Computed values

The (101̄3) surface plane of Al₃W₄N₈ (space group No. 194) was studied in DFT (r2SCAN), where its γ_surf equals 2.09 J m-2. Within r2SCAN, against HSE06's band edges, Al on Be's site in Na3Li3BeS4 (space group P63mc) is found to have a donor level below the CBM of 1.12 eV and a distance of the deepest charge transition level from the closer band edge of 1.12 eV. Pb7NiAl16Se16S16 (space group P2) was studied in HSEsol, where its ΔEf equals -0.96 eV atom⁻¹. Within DFT (r2SCAN), the (001) surface plane of ZrAg₂Al₅ (space group No. 99) (slab: large) is found to have a DFT-r2SCAN adsorption energy of atomic fluorine of -0.20 eV. Within DFT (r2SCAN), TmTi₃₀C₃₁ (space group No. 148) (remark: 4f moments left out) is found to have a total magnetic moment per atom of 0.00 μB per atom. NdHoSiO4Te (space group Pbcm) was studied in hybrid DFT (HSE06) (remark: 4f levels left out), where its calculated bandgap equals 2.77 eV. Within the study of adsorption in HSE06+D4 (starting from r2SCAN's structures), the (0001) surface plane of Ta₂Ge₂C (space group No. 194) is found to have an energy of adsorption of oxygen from D4-corrected HSE06 of -0.02 eV. Within DFT (r2SCAN), RbBa₂AgHg₂Se₂S₂F₂ (space group No. 12) is found to have a volumetric mass density of 5.89 g/cm³, an energy relative to competing phases of 36 meV/atom and a cohesive energy per atom of 3.52 eV atom⁻¹. Within DFT (r2SCAN), a neutral S vacancy in SrCu2ThS4 (space group P2/m) is found to have a M_tot(with vacancy) − M_tot(pristine) of 0.00 μ_B. Within r2SCAN with the RPA's correction, a neutral Mn vacancy (V(Mn)) in MnRhAl₂ (space group No. 139) is found to have a RPA-corrected E_f(V_Mn) of -0.10 eV. Within r2SCAN+rVV10, BiInTe2 (space group Fd-3m) is found to have a shear modulus μ of 25 GPa and a tensile modulus of 61 GPa. Within r2SCAN+rVV10, Cs₃RbHfO₄ (space group No. 46) is found to have a mean atomic volume of 27.6 Å³ per atom. Within HSE06+D3, GaSiAsS (space group No. 160) is found to have a ΔEf of -0.41 eV atom⁻¹. A neutral O vacancy (V(O)) in layered Li₂MnO₃ was studied in r2SCAN+rVV10, where its M_tot(with vacancy) − M_tot(pristine) equals 0.00 μ_B. Within DFT (r2SCAN), a neutral N vacancy (V(N)) in B₅C₃N₄ (space group No. 166) is found to have a M_tot(with vacancy) − M_tot(pristine) of 0.00 μ_B. Within LAK, Ba₂₄Ca₂₄Mg₂₃Si₃P₄₆ (space group No. 8) is found to have an energy relative to competing phases of 27 meV/atom. AgTa3V2O13 (space group Cm) was studied in r2SCAN+rVV10, where its mean atomic volume equals 15.0 Å³ per atom. Li₃VO₄ (space group No. 217) was studied in r2SCAN+U, where its volumetric mass density equals 3.38 g/cm³ and its energy relative to competing phases equals 72 meV/atom. Within the study of adsorption in HSE06+D4 (starting from r2SCAN's structures), the (100) surface plane of Ni₁₀Cu₂Zn₄N₃ (space group No. 139) is found to have an energy of adsorption of nitrogen from D4-corrected HSE06 of -0.78 eV, an energy of adsorption of oxygen from D4-corrected HSE06 of 0.38 eV and an E_ads(N) − E_ads(O) (HSE06+D4) of -1.16 eV. Within DFT (r2SCAN), Hf₄Pt₂In₅ (space group No. 10) is found to have a mean atomic volume of 21.1 Å³ per atom. SbAs₃Se₆ (space group No. 11) was studied in DD-r2SCANH with spin-orbit coupling, where its calculated bandgap equals 0.85 eV. Within r2SCAN+rVV10, CsKIn₂F₆ (space group No. 31) is found to have a calculated bandgap of 3.67 eV. Within DFT (r2SCAN), the (011) surface of K3WS4 (space group Pnma) is found to have an ionization potential (IP) of 3.12 eV. K₄P₂O₆·4H₂O (space group No. 9) was studied in DFT (r2SCAN), where its total magnetic moment per atom equals 0.00 μB per atom. Within r2SCAN+U+rVV10, the (21-1) surface of Cu2Ti5O12 (space group P2/c) is found to have a γ_surf of 0.76 J m-2. Within r2SCAN+U, InCrTeO₆ (space group No. 163) is found to have a volumetric mass density of 6.29 g/cm³ and an energy relative to competing phases of 13 meV/atom. Within DFT (r2SCAN), Ba2La2Cu5Au (space group P-3m1) is found to have a shear modulus μ of 8 GPa and a tensile modulus of 23 GPa. Mg₂Ni₃Pt (space group No. 63) was studied in DFT (r2SCAN), where its bulk modulus B0 equals 138 GPa. ThZrBi (space group No. 139) was studied in DFT-PBEsol, where its ΔEf equals -0.45 eV atom⁻¹. Rb₂Sr₂Ca₅ (space group No. 129) was studied in r2SCAN+rVV10 (remark: the magnetic order is undecided), where its maximum local magnetic moment equals 0.05 μ_B, its volume magnetization μ0M equals 0.01 T, its absolute DOS spin polarization at EF equals 19 % and its energy gain of the FM state over the most stable alternative spin configuration equals 7 meV per magnetic atom. Within DFT (r2SCAN), the (100) surface plane of LiMg₃₁O₃₂ (space group No. 221) is found to have an Ead (intact CH₄, r2SCAN) of -0.09 eV. Within DFT (r2SCAN), Rb₂PaTaO₆ (space group No. 74) is found to have a volumetric mass density of 6.54 g/cm³, an energy relative to competing phases of 52 meV/atom and a cohesive energy per atom of 6.34 eV atom⁻¹.